Calculated properties

At the MS1 level, tetragonal Ca<sub>2</sub>MgNBi in No. 123 shows a formation enthalpy of -0.86 eV/atom.
At the PET-OMAD-S (machine-learned potential) level, tetragonal NbCu<sub>3</sub> in No. 123 shows a lowest zone-centre optic mode frequency (negative when imaginary) of 129.3 cm-1.
At the PET-OMAD-S (machine-learned potential) level, orthorhombic HfPdGe in No. 62 shows a formation enthalpy of -0.90 eV/atom.
According to DFT (LDA), orthorhombic PtSnSe in No. 29 (remark: doubtful: it includes the strain energy of another functional's geometry) has a formation enthalpy of -0.60 eV/atom.